Calculated properties

## alpha-Al2O3 [R-3c], C on Al's site next to a vacancy of O, charge 0, spin 1/2, about C1 symmetry, nucleus: Al with 6 O at 1.82 to 2.01 Å, 2.9 Å from the atom with the most spin
DD-PBE0 on HSE06 geometries results
remark: this charge is never the stable one
²⁷Al quadrupolar coupling constant: 3.14 MHz
site spin magnetisation (Voronoi-cell integration): 0.005 electrons

## 2H-AlN, O incorporated on the N sublattice adjacent to an Al vacancy defect (ON–VAl), charge 0, spin 1, about Cs symmetry, nucleus: Al with 4 N at 1.88 to 1.89 Å, 1.88 Å from the atom with the most spin, mean of 2 alike
r2SCAN on HSE06 geometries results
²⁷Al quadrupolar coupling constant: 2.85 MHz
site spin magnetisation (Voronoi-cell integration): 0.002 electrons

## low quartz (SiO₂), Al incorporated on the Si sublattice adjacent to F incorporated on the O sublattice (AlSi–FO), charge -1, spin 1/2, about C1 symmetry, nucleus: Al with 3 O at 1.71 to 1.73 Å and 1 F at 1.76 Å, part of the defect, 2.97 Å from the atom with the most spin
PBEsol on HSE06 geometries results
remark: this charge is never the stable one
²⁷Al quadrupolar coupling constant: 7.23 MHz
site spin magnetisation (Voronoi-cell integration): 0.045 electrons

## diamond cubic Si [Fd3̄m], substitutional Al dopant adjacent to Co in an interstitial position (Al_Si–Coᵢ), charge 0, spin 1, about C3v symmetry, nucleus: Al with 4 Si at 2.38 to 2.47 Å and 1 Co at 2.42 Å, part of the defect, 2.42 Å from the atom with the most spin
DD-PBE0 on HSE06 geometries results
²⁷Al quadrupolar coupling constant: -11.4 MHz
site spin magnetisation (Voronoi-cell integration): 0.073 electrons